Task: estimate the SCAN+rVV10 result for the Ti-Pt compound Ti8Pt (#139) (remark: doubtful: it includes the strain energy of another functional's geometry).
Answer: formation energy -0.25 eV per atom

Task: estimate the GW (G0W0@PBEsol) result for SnSiO4 (#65).
Answer: computed band gap 4.17 eV

Q: What does rev-vdW-DF2 give for Hf2VSSe5 (P3m1)?
A: The formation energy is -1.13 eV per atom.

Q: What does optPBE-vdW give for magnesium tin lead selenide (MgSn3PbSe5) (#8) (uniaxial strain ε = +1% along [001])?
A: The volume is 27.7 Å³ per atom.

Q: What does EAM (force field) give for the Fe-Pt-Pd compound FePt2Pd (#47)?
A: The shear modulus (Hill average) is 66.55 GPa, the Young's modulus (Hill average) is 183.7 GPa, the Poisson's ratio (Hill average) is 0.380, the longitudinal speed of sound in a polycrystal is 4.551 km/s, the transverse speed of sound in a polycrystal is 2.002 km/s and the elastic Debye temperature is 280.4 K.

Task: estimate the r2SCAN+D3(BJ)-ATM result for thiourea (CH4N2S) phase VI (#62) (2 GPa).
Answer: hole mass (harmonic mean over directions) 1.726 m_e

Q: What does DFT (PBEsol) give for the Mo-W compound Mo4W5 (#12)?
A: The density of states within about 0.2 eV of the Fermi level is 0.529 states/eV per atom.

Q: What does SOGGA11 give for the Nb-Mo-Al compound Nb6Mo5Al (#71)?
A: The volume is 16.5 Å³ per atom.

Q: What does BEEF-vdW give for AcMnTeO6 (P-31m) (remark: not the ground state)?
A: The volume is 14.9 Å³ per atom.

Task: estimate the r2SCAN+rVV10 result for lanthanum chromium nitride (La3Cr2N6) (#139) (spin-restricted).
Answer: computed band gap 0.00 eV

Q: What does M05-2X give for InSbSSe2 (#156) (uniaxial strain ε = +1% along [11-20])?
A: The computed smallest direct gap is 2.860 eV and the median energy of the optical transitions is 5.880 eV.

Task: estimate the MACE-MPA-0 (machine-learned potential) result for ZrV2Ti3Ge2Si (#38) (remark: without LO-TO splitting).
Answer: highest zone-center phonon 431 cm⁻¹

Q: What does DFT (r2SCAN) give for the W-Ni-Al compound WNi4Al3 (#139) (uniaxial strain ε = +1% along [001])?
A: The mean transverse strain is -0.406 %.

Task: estimate the hybrid DFT (HSE06) result for cubic perovskite lead hafnate.
Answer: onset of strong absorption (10 per μm) 4.195 eV, reflectance at 589 nm 17.47 %, refractive index at 589 nm 2.436, extinction coefficient at 589 nm 0.000, refractive index at 193 nm 2.641 and extinction coefficient at 193 nm 1.302

Task: estimate the rev-vdW-DF2 result for TiSn3S5Te3 (#156).
Answer: density of states within about 0.4 eV of the Fermi level 0.441 states/eV per atom

Q: What does PET-OMat-S (machine-learned potential) give for the Ir-Pt-Ni compound Ir5Pt3Ni2 (#8) (ordering with Cm symmetry, 50% of pairs unlike)?
A: The volume is 14.2 Å³ per atom.